Crystal & Space group & Case & Functional & Remark & Result \\
\hline
Ni2Ir & Immm & (011) surface & r2SCAN+rVV10 & - & specific surface energy 2.82 J/m^2 \\
intermetallic Fe$_{5}$Sn & C2/m & - & r2SCAN & - & K$_{0}$ 153 GPa \\
SrTiTeO$_{6}$ & P$\bar{3}$1c & V$_\text{O}^{0}$, O-rich & r2SCAN & - & formation energy E$_{f}$ 2.97 eV \\
intermetallic SrPd$_{2}$Al$_{9}$ (112) & I4$_{1}$/amd & - & r2SCAN & - & specific surface energy 0.87 J/m^2 \\
GaZr4Se8 & R-3m & - & r2SCAN & - & K$_{0}$ 23 GPa \\
In$_{2}$GeSe$_{4}$ & C2/m & - & HSE06 & - & calculated band gap 0.58 eV \\
SrZnF4 & I41/a & (123) surface & r2SCAN & perhaps lowered by a distortion & specific surface energy 0.58 J/m^2 \\
silver zinc indium sulfide AgZn$_{3}$InS$_{5}$ & P1 & - & HSE06 & - & calculated min. direct gap 2.40 eV; calculated E$_{g}$ (with SOC) 2.39 eV; mass density 4.42 g/cc; energy above the lowest-energy combination of other phases 14 meV/atom \\